Computed values

Compound & Symmetry & Case & Functional & Result & measured \\
\hline
GaP doped to 10^17.2 cm⁻³ with zinc, grown at 500 °C in 10^−2 bar of hydrogen with the anion chemical potential a fraction 0 of the way from the anion-poor to the anion-rich limit, and subsequently annealed at 500 °C & - & - & VASP (PBEsol with hybrid band edges) & log10 of the holes per cm³ 17.12; acceptor level 0.0451 eV; log10 of the solubility per cm³ 16.87; supersaturation 0.0931 eV & - \\
MgCoGa2 & Pnma & (011) slab, spin polarisation off & r2SCAN & work function 3.80 eV & - \\
Pd4PtSnP & Pmm2 & - & r2SCAN & net magnetic moment 0.00 μB/atom & - \\
GaGe14VO32 & Cm & - & r2SCAN+rVV10 & volume 9.3 Å³/atom & - \\
LaPd & I4_1/amd & - & PBE & formation energy -0.79 eV/atom & LaPd (Cmcm): formation enthalpy -150 kJ/mol (298 K, high temperature calorimetry) \\
La2Ir3Pt & R-3m & - & r2SCAN & volume 19.2 Å³/atom & - \\
Cs3HF2 & I4/mmm & - & r2SCAN+rVV10 & volume 27.3 Å³/atom & - \\
IrInSn & F-43m & - & r2SCAN & energy above competing phases -2 meV/atom; states at Fermi level 0.50 per eV per atom & - \\
caesium bismuthide (Cs3Bi) & Fm-3m & - & r2SCAN+rVV10 & density 5.15 g/cm³; energy above competing phases -108 meV/atom; cohesive energy 1.76 eV/atom & density 4.92 g/cm³ (β) \\
In2TeO6 & P42/mnm & (110) surface & r2SCAN+rVV10 & semilocal ionisation energy 8.17 eV; semilocal electron affinity 6.55 eV & - \\
Sr2GaSbO6 & Fm-3m & - & LDA & volume 11.8 Å³/atom & - \\
CN|Si4|Br at +2% strain with 23.6×10¹² electrons per cm² & - & - & VASP (PBE, rigid bands) & gate voltage -1.46 V; capacitance-equivalent thickness 1.80 nm & - \\